We ran scalar-relativistic Hartree-Fock on an isolated neutral Fe–Ge atom pair (collision: head-on, energy: CM frame, electronic state: lowest found) (remark: not checked against measurements) and found that its distance of closest approach (at 1 eV) is 1.970 Å, its distance of closest approach (at 3 eV) is 1.810 Å, its distance of closest approach (at 10 eV) is 1.555 Å, its distance of closest approach (at 30 eV) is 1.280 Å, its distance of closest approach (at 100 eV) is 1.009 Å and its distance of closest approach (at 300 eV) is 0.776 Å.

We ran scalar-relativistic ωB97M-V on an isolated neutral Sr–Hg atom pair (collision: head-on, energy: CM frame, electronic state: lowest found) (remark: not checked against measurements) and found that its distance of closest approach (at 1 eV) is 2.691 Å, its distance of closest approach (at 3 eV) is 2.331 Å, its distance of closest approach (at 10 eV) is 1.902 Å, its distance of closest approach (at 30 eV) is 1.554 Å, its distance of closest approach (at 100 eV) is 1.229 Å and its distance of closest approach (at 300 eV) is 0.973 Å.